| Compound | System | Method | min. d(C–Cu), adsorbate C to surface Cu [Å] | min. d(O–Cu), adsorbate O to surface Cu [Å] | Largest change in C-O bond length on adsorption [Å] | Largest C-C bond length change upon adsorption [Å] | Largest change in C-F bond length on adsorption [Å] |
|---|---|---|---|---|---|---|---|
| hexafluoroacetylacetone (enol) adsorbed on bare Cu(111) | coverage 1.14 per nm², intact | r²SCAN+rVV10 | 2.05 | 2.06 | 0.132 | 0.109 | 0.026 |